## ZrIr2In (#139)
HSE12s+SOC results
N(E) within ~0.2 eV of EF: 0.210 states/eV per atom
average electron speed at the Fermi level: 9.321 10⁵ m/s

## (001)-oriented Co2Ni surface (#141), 20.7 Å film
MEAM (force field) results
surface formation energy: 1.95 J m⁻²

## MgScTi4Co6 (I4/mmm)
PBEsol+DMFT results
max. long-lived d moment (PM state): 0.402 Bohr magnetons
largest instantaneous d-shell magnetic moment: 1.617 Bohr magnetons
quasiparticle mass enhancement: 1.561

## CaLa2Cu4Si4 (#71), neutral La antisite on the Cu site (4-fold site), 33-atom cell, from the pure elements
r2SCAN results
defect formation enthalpy ΔHf: 2.57 eV

## Ag3In2Sb2 (P-1)
r2SCAN results
remark: doubtful: the cells may differ in a second way, such as a distortion that only some of them made, so their differences needn't come from the stated change
N(E) within ~0.4 eV of EF: 0.322 states/eV per atom

## (101)-oriented ordered Ba2As0.5P0.5 surface (#123), 8.8 Å film
HSE06 results
remark: doubtful: it includes the strain energy of another functional's geometry
surface formation energy: 0.33 J m⁻²

## H3CuZnO3Cl (#11), neutral native H interstitial, 36-atom cell
HSE06 results
computed E_LUMO − E_HOMO: 1.242 eV
total spin moment per cell: 3 Bohr magnetons
largest local spin magnetic moment μ_spin: 0.768 Bohr magnetons

## ordered HgS0.5Se0.25Te0.25 (#121), neutral Te vacancy defect, 32-atom cell, from the pure elements
r2SCAN results
remark: doubtful: it includes the strain energy of another functional's geometry
defect formation enthalpy ΔHf: 1.30 eV

## ordered TiTa0.5Nb1.5Mo5 (#47)
r2SCAN results
average volume per atom: 16.2 Å³/atom

## FeMnCo2Ni8 (#162)
PBEsol+SOC results
net magnetization: 1.15 μB per atom

## K2AlF6 (#164)
r2SCAN results
remark: doubtful: a missing or small moment may come from starting with too little spin, or none
N(E) within ~0.2 eV of EF: 1.424 states/eV per atom

## SrYAgSe3 (#12), neutral Ag vacancy defect, 36-atom cell
r2SCAN results
mean outward displacement of first-shell atoms from the defect site: -0.056 Å
maximum host-atom displacement Δr_max: 0.602 Å